1. Cl11 Pb5 Tl1 (C2/m, no. 12): r²SCAN+rVV10 electrons per atom (filled shells, Tl 6s) 2.0, band centre from the valence band top (filled shells, Tl 6s) -3.74 eV, electrons per atom (filled shells, Tl 6p) 0.6, electrons per atom (filled shells, Pb 6s) 2.0, band centre from the valence band top (filled shells, Pb 6s) -5.98 eV, electrons per atom (filled shells, Pb 6p) 1.2
2. Ga6 V6 Zr1 (Immm, no. 71): DFT-r2SCAN states at the Fermi level per eV per atom of its element (Zr 4d) 0.56, states at the Fermi level per eV per atom of its element (V 3d) 0.79, states at the Fermi level per eV per atom of its element (Ga 4s) 0.020, states at the Fermi level per eV per atom of its element (Ga 4p) 0.23